Calculated properties

Compound & System & Method & Remark & Quadrupole coupling C_Q of ⁶⁷Zn [MHz] \\
\hline
low-density a-InGaZnO₄ (ρ = 4.75 g/cm³) & Zn atom (bonded to 4 O; 3.43 Å from the defect) at interstitial H (charge -1; as H on metal; nearest metals In at 1.8 Å, Ga at 2.7 Å, Zn at 2.8 Å, Ga at 3.1 Å and In at 3.3 Å) & HSE06 on r2SCAN geometries & such values missed their lab check; a learned potential made the glass; usually not the lowest form at this charge & -9.7 \\